Calculated properties

compound & symmetry & case & functional & result \\
\hline
WPt$_{3}$ (100) surface & C2/m, #12 & - & r2SCAN & surface energy 2.51 J/m2 \\
Cu3VO4 & P-43n & - & r2SCAN & formation energy -1.29 eV/atom \\
Ca$_{3}$Mo$_{2}$Si$_{3}$O$_{12}$ & Ia$\bar{3}$d, #230 & - & r²SCAN+U & net magnetic moment 0.00 μB/atom \\
La$_{2}$OsC (110) surface & P4/mbm, #127 & - & r2SCAN & work function 2.27 eV \\
Li$_{4}$RhH$_{5}$ & I4/m, #87 & - & r2SCAN & net magnetic moment 0.00 μB/atom \\
CsPt$_{4}$InSn$_{4}$ & P$\bar{6}$m2, #187 & - & r²SCAN+rVV10 & mean surface energy of the equilibrium shape 0.68 J/m²; share of the equilibrium shape on its main form of face 44 %; flatness of the equilibrium shape 1.74; elongation of the equilibrium shape 1; sphericity of the equilibrium shape 0.87; formation energy of a 5 nm particle -0.336 eV per atom \\
Ni$_{2}$Cu$_{7}$Be$_{8}$Sn & P4/nmm, #129 & - & r2SCAN & volume 10.6 Å³/atom \\
CsAlWSi$_{2}$N$_{5}$ & P3m1, #156 & - & r²SCAN+rVV10 & formation energy -1.09 eV/atom \\
Sc5O7 & C2/m & (20-3) surface & r2SCAN & surface energy 1.27 J/m2 \\
Na$_{5}$Al$_{32}$Ge$_{4}$ & P4mm, #99 & - & r²SCAN+rVV10 & volume 17.9 Å³/atom \\
Li3TaSe4 & P-43m & (100) surface & r²SCAN+rVV10 & ionization energy 5.03 eV \\
PrGaO3 & R-3c & - & r²SCAN+U & formation energy -2.99 eV/atom \\
LiBiTeI$_{2}$ & P3m1, #156 & - & r²SCAN+rVV10 & shear modulus 8 GPa; Young's modulus 20 GPa \\
K2CuVSe4 & Fddd & (001) surface & r²SCAN+rVV10 & surface energy 0.18 J/m2 \\
Mg5NiO6 & Amm2 & - & r²SCAN+U & shear modulus 50 GPa; Young's modulus 133 GPa \\
Ca$_{2}$La$_{2}$CuSb$_{4}$S$_{12}$ (10$\bar{1}$) surface & P1, #1 & - & r2SCAN & surface energy 0.33 J/m2 \\